Formula  Symmetry  System  Method  Remark  Isotropic ²⁹Si hyperfine parameter A_iso [MHz]  ²⁹Si anisotropic hyperfine parameter b (with A∥ = a + 2b) [MHz]
silicon-I  -  Te–Bi defect pair (Te_Si–Bi_Si), charge 0, spin 1/2, about C3v symmetry, nucleus: Si with 4 Si at 2.35 to 2.36 Å, 3.87 Å from the atom with the most spin, mean of 3 alike  HSE  probably depends on the cell's size; the isotropic part lacks core polarization  -7.81  -0.82
3C-SiC  F-43m  Cr on Si's site, 3C polytype, charge 0, spin 1, about Td symmetry, nucleus: Si with 4 C at 1.88 to 1.89 Å, 3.09 Å from the atom with the most spin, mean of 12 alike  DD-PBE0 on HSE06 geometries  the isotropic part lacks core polarization  -14.9  -1.09